Simulation summary

At the DFT-r2SCAN level, ordered Sn<sub>1.5</sub>Si<sub>1.5</sub>N<sub>4</sub> (Pm, no. 6) (under biaxial strain of +2.4% in the (010) plane) shows an a-axis lattice constant of 8.398 Å, a b of 3.113 Å, a lattice parameter c of 8.417 Å, a density ρ of 4.762 g/cm^3, a mean nearest-neighbour distance of 1.831 Å and a minimum distance from N to its nearest neighbors of 1.733 Å.
At the DFT-PBEsol level, MoW<sub>6</sub> (Fmmm, no. 69) (under biaxial strain of -2% in the (010) plane) shows an a-axis lattice constant of 3.087 Å, a b of 4.536 Å, a lattice parameter c of 30.61 Å, a density ρ of 18.58 g/cm^3, a mean nearest-neighbour distance of 2.674 Å and a minimum distance from W to its nearest neighbors of 2.665 Å.
According to DFT-PBEsol, LiAg<sub>3</sub>S<sub>2</sub> (Ibam, no. 72) (uniaxial strain ε = +0.75% along [100]) has an a-axis lattice constant of 6.842 Å, a b of 11.78 Å, a lattice parameter c of 6.180 Å, a density ρ of 5.265 g/cm^3, a mean nearest-neighbour distance of 2.354 Å and a minimum distance from Li to its nearest neighbors of 2.419 Å.
According to DFT-PBEsol, PtPdSnSi (Pmc21) (-0.5% biaxial strain in the (010) plane) has an a-axis lattice constant of 3.685 Å, a b of 6.462 Å, a lattice parameter c of 5.743 Å, a density ρ of 10.89 g/cm^3, a mean nearest-neighbour distance of 2.457 Å and a minimum distance from Pt to its nearest neighbors of 2.473 Å.
According to DFT-PBE, W<sub>2</sub>ZnCdO<sub>8</sub> (P2, no. 3) has an a-axis lattice constant of 4.910 Å, a b of 5.973 Å, a lattice parameter c of 5.050 Å, a density ρ of 7.553 g/cm^3, a mean nearest-neighbour distance of 1.906 Å and a lattice angle β of the conventional cell of 91.15 deg.
At the DFT-PBEsol level, Pd<sub>2</sub>Si (palladium silicide) (P-62m, no. 189) (at 7.5 gigapascals) shows an a-axis lattice constant of 6.428 Å, a lattice parameter c of 3.371 Å, a density ρ of 9.951 g/cm^3, a mean nearest-neighbour distance of 2.438 Å, a minimum distance from Si to its nearest neighbors of 2.390 Å and a longest Si bond length in the first coordination shell of 2.598 Å. Experiment gives Pd2Si (Fe2P type, P-62m) at ambient pressure a = 6.493 Å. Experiment gives Pd2Si (P-62m) at ambient pressure a density of 9.59 g/cm³.
At the PBE+U level, MnIn<sub>3</sub>F<sub>6</sub> (P4/mnc, no. 128) shows an a-axis lattice constant of 6.233 Å and a lattice parameter c of 8.939 Å.
At the PBE+D3(BJ) level, MoWS<sub>2</sub>Se<sub>2</sub> (P3m1, no. 156) shows an a-axis lattice constant of 3.214 Å, a lattice parameter c of 24.85 Å, a density ρ of 7.497 g/cm^3, a mean nearest-neighbour distance of 2.459 Å, a minimum distance from Mo to its nearest neighbors of 2.405 Å and a longest Mo bond length in the first coordination shell of 2.523 Å.
At the PBE+D3(BJ) level, Mo<sub>2</sub>WNbS<sub>8</sub> (P-6m2, no. 187) (at 1.5 gigapascals) shows an a-axis lattice constant of 3.172 Å, a lattice parameter c of 23.59 Å, a density ρ of 5.856 g/cm^3, a mean nearest-neighbour distance of 2.412 Å, a minimum distance from W to its nearest neighbors of 2.409 Å and a longest W bond length in the first coordination shell of 2.409 Å.
At the DFT-PBE level, PbSiC<sub>2</sub> (P3m1, no. 156) shows an a-axis lattice constant of 3.407 Å, a lattice parameter c of 5.710 Å, a density ρ of 7.503 g/cm^3, a mean nearest-neighbour distance of 1.987 Å, a minimum distance from Pb to its nearest neighbors of 2.196 Å and a longest Pb bond length in the first coordination shell of 2.326 Å.
According to DFT-r2SCAN, Al<sub>6</sub>Ru<sub>3</sub>Ti (Amm2, no. 38) (under biaxial strain of +1% in the (010) plane) has an a-axis lattice constant of 4.397 Å, a b of 4.324 Å, a lattice parameter c of 15.02 Å, a density ρ of 5.967 g/cm^3, a mean nearest-neighbour distance of 2.570 Å and a minimum distance from Ti to its nearest neighbors of 2.658 Å.
According to PBE+D3(BJ), SbVC<sub>2</sub> (R3m, no. 160) has an a-axis lattice constant of 3.272 Å, a lattice parameter c of 20.68 Å, a density ρ of 5.113 g/cm^3 and a mean nearest-neighbour distance of 1.997 Å.
At the rev-vdW-DF2 level, Sn<sub>3</sub>CuO<sub>4</sub> (P4mm, no. 99) (under biaxial strain of +1% in the (001) plane) shows an a-axis lattice constant of 3.883 Å, a lattice parameter c of 8.956 Å, a density ρ of 5.948 g/cm^3, a mean nearest-neighbour distance of 2.147 Å, a minimum distance from O to its nearest neighbors of 1.970 Å and a longest O bond length in the first coordination shell of 2.269 Å.
At the DFT-PBE level, a freestanding sheet of Pt<sub>2</sub>SnSSe<sub>5</sub> (uniaxial strain of -0.5% in the sheet plane, transverse to the shortest primitive vector) shows an a-axis lattice constant of 3.759 Å, a b of 19.32 Å, a mean nearest-neighbour distance of 2.511 Å, a thickness between the outermost atoms of 3.043 Å, a minimum distance from S to its nearest neighbors of 2.405 Å and a longest S bond length in the first coordination shell of 2.445 Å.
At the PBE+U level, Li3EuPt3Ni5 (R3m) shows an a-axis lattice constant of 5.164 Å and a lattice parameter c of 23.93 Å.
At the DFT-PBEsol level, MoNb<sub>2</sub>ZrN<sub>4</sub> (P2/m, no. 10) (uniaxial strain ε = -0.8% along [010]) shows an a-axis lattice constant of 5.074 Å, a b of 2.906 Å, a lattice parameter c of 5.804 Å, a density ρ of 8.324 g/cm^3, a mean nearest-neighbour distance of 2.196 Å and a minimum distance from N to its nearest neighbors of 2.166 Å.